Computed values

r2SCAN predicts that the strontium zirconium tin oxide Sr₂ZrSnO₆ (space group #87) has a relative energy vs. the P4/mbm polymorph of -9.60 meV per atom.